Calculated properties

La4YAs5 (space group I4/m) by r2SCAN+rVV10 -> E_form -1.82 eV per atom
Lu2S2BrCl (space group Pmm2) by r2SCAN+rVV10 -> E_form -2.35 eV per atom
MnF4 (manganese tetrafluoride) (space group I41md, no. 109) by r2SCAN+U -> E_form -2.43 eV per atom [measured: MnF4 (phase not stated): formation enthalpy = -1108 kJ/mol (298 K)]
Mg2CdOsO6 (space group R3) by r²SCAN -> E_form -1.86 eV per atom
Cs6Te2Se (space group Immm, no. 71) by r2SCAN+rVV10 -> E_form -1.25 eV per atom
ordered ScMg0.5Zn2.5 (space group Amm2, no. 38) by r²SCAN -> E_form -0.28 eV per atom
IrPTe (space group Pmn21) by r²SCAN -> E_form -0.54 eV per atom
CsRb3Bi2O5 (space group Cm, no. 8) by r²SCAN -> E_form -1.44 eV per atom
K2MnZr2Se6 (space group C2/m, no. 12) by r2SCAN+rVV10 -> E_form -1.48 eV per atom
KCe2N3 (space group P63/mmc) by r²SCAN -> E_form -1.28 eV per atom
CsMnRu2O8 (space group P-1, no. 2) by r²SCAN -> E_form -1.28 eV per atom
Co2Rh3Pt4 (space group C2/m, no. 12) by r²SCAN -> E_form -0.07 eV per atom